First-principles data

Crystal, System, Functional, Remark, Longitudinal surface stress along the 5.21 Å edge of the surface cell (negative if compressive) [N/m], "Surface stress f⊥ (perpendicular to the 5.21 Å cell edge, positive for tension) [N/m]", Surface shear stress magnitude along the 5.21 Å cell vector [N/m]
a free-standing (-101) film of 8 cation layers cut from monoclinic (P21/c) Hf0.5Zr0.5O2, "Hf and Zr in alternate planes, bare", r2SCAN+rVV10, not checked against measurements, -3.57, 1.73, 0.02